Calculated properties

Task: estimate the r2SCAN on HSE06 geometries result for a vacancy–Ga defect pair (V$_{C}$–Ga$_{Si}$) in 4H-silicon carbide (4H polytype, charge 0, spin 1/2, on the hexagonal site of Si and the quasi-cubic site of C, about Cs symmetry, nucleus: C with 4 Si at 1.87 to 1.89 Å, 1.87 Å from the atom with the most spin, mean of 2 alike) (remark: in a test radical the isotropic part was over 25% off the all-electron value).
Answer: isotropic ¹³C hyperfine coupling a 30.4 MHz and axial ¹³C hyperfine coupling b (A∥ = a + 2b) 3.50 MHz

Task: estimate the DD-PBE0 on HSE06 geometries result for a N–Al defect pair (N$_{C}$–Al$_{C}$) in cubic diamond (carbon) (charge -1, spin 1/2, about Cs symmetry, nucleus: C with 4 C at 1.52 to 1.56 Å, 4.17 Å from the atom with the most spin, mean of 2 alike).
Answer: isotropic ¹³C hyperfine coupling a 13.5 MHz, axial ¹³C hyperfine coupling b (A∥ = a + 2b) 0.95 MHz and net spin on the atom (in its Voronoi cell) 0.010 electrons